First-principles data

Calculations on rhombohedral aluminium carbide (R-3m) with r2SCAN meta-GGA yield a ⟨γ⟩_Wulff of 1.47 J m-2, a percentage of total facet area from the dominant form in the equilibrium morphology of 60 %, an ECS flatness of 1.24, an elongation of the equilibrium crystal shape of 1, a particle sphericity from the Wulff construction of 0.84 and a formation energy at a particle size of 5 nm of -0.069 eV per atom.

With r2SCAN meta-GGA, we obtain for vaterite-type thulium orthoborate (C2/c) a ⟨γ⟩_Wulff of 1.17 J m-2, a percentage of total facet area from the dominant form in the equilibrium morphology of 44 %, an ECS flatness of 1.04, an elongation of the equilibrium crystal shape of 1.65, a particle sphericity from the Wulff construction of 0.88 and a formation energy at a particle size of 5 nm of -3.330 eV per atom.

With r2SCAN meta-GGA, we obtain for Th2TlCN (I-4m2) a ⟨γ⟩_Wulff of 0.83 J m-2, an ECS flatness of 1.91, an elongation of the equilibrium crystal shape of 1 and a formation energy at a particle size of 5 nm of -0.636 eV per atom.

With r2SCAN meta-GGA, we obtain for NaCl-type thorium nitride a ⟨γ⟩_Wulff of 1.35 J m-2, a percentage of total facet area from the dominant form in the equilibrium morphology of 60 %, an ECS flatness of 1, an elongation of the equilibrium crystal shape of 1 and a formation energy at a particle size of 5 nm of -1.533 eV per atom.

With r2SCAN meta-GGA, we obtain for ordered Ba0.5Ca0.5O (R-3m) a ⟨γ⟩_Wulff of 0.43 J m-2, a percentage of total facet area from the dominant form in the equilibrium morphology of 100 %, an ECS flatness of 1, an elongation of the equilibrium crystal shape of 1.02, a particle sphericity from the Wulff construction of 0.81 and a formation energy at a particle size of 5 nm of -2.820 eV per atom.

Calculations on tritantalum pentanitride (Cmcm) with r2SCAN meta-GGA yield a ⟨γ⟩_Wulff of 1.31 J m-2, a percentage of total facet area from the dominant form in the equilibrium morphology of 43 %, an ECS flatness of 1.06, an elongation of the equilibrium crystal shape of 1.07, a particle sphericity from the Wulff construction of 0.87 and a formation energy at a particle size of 5 nm of -1.130 eV per atom.

With r2SCAN meta-GGA, we obtain for rock-salt LaN (Fm-3m) a ⟨γ⟩_Wulff of 0.60 J m-2, a percentage of total facet area from the dominant form in the equilibrium morphology of 100 %, an ECS flatness of 1, an elongation of the equilibrium crystal shape of 1, a particle sphericity from the Wulff construction of 0.81 and a formation energy at a particle size of 5 nm of -1.414 eV per atom.

Calculations on GdAlSi (P-6m2) (face: (0 0 1)) with r2SCAN meta-GGA yield a ⟨γ⟩_Wulff of 1.16 J m-2, an ECS flatness of 1.08, an elongation of the equilibrium crystal shape of 1, a particle sphericity from the Wulff construction of 0.94, a formation energy at a particle size of 5 nm of -0.459 eV per atom and an area fraction of {0001} facets in the Wulff shape of 2 %.

With GGA-PBEsol, we obtain for BaHfN2 (P4/nmm) a ⟨γ⟩_Wulff of 0.90 J m-2, a percentage of total facet area from the dominant form in the equilibrium morphology of 45 %, an ECS flatness of 1.83, an elongation of the equilibrium crystal shape of 1, a particle sphericity from the Wulff construction of 0.84 and a formation energy at a particle size of 5 nm of -1.301 eV per atom.

Calculations on Li2Al2CO2 (R-3m) with r2SCAN meta-GGA yield a ⟨γ⟩_Wulff of 0.79 J m-2, a percentage of total facet area from the dominant form in the equilibrium morphology of 53 %, an ECS flatness of 1.65, an elongation of the equilibrium crystal shape of 1, a particle sphericity from the Wulff construction of 0.81 and a formation energy at a particle size of 5 nm of -1.633 eV per atom.

Calculations on Rb2CaHf11N16 (P-3m1) with r2SCAN meta-GGA yield a ⟨γ⟩_Wulff of 0.64 J m-2, a percentage of total facet area from the dominant form in the equilibrium morphology of 70 %, an ECS flatness of 4.9, an elongation of the equilibrium crystal shape of 1, a particle sphericity from the Wulff construction of 0.59 and a formation energy at a particle size of 5 nm of -1.600 eV per atom.

Calculations on BaCdOSe (P63mc) with r2SCAN meta-GGA yield a ⟨γ⟩_Wulff of 0.54 J m-2, an ECS flatness of 1 and a formation energy at a particle size of 5 nm of -1.757 eV per atom.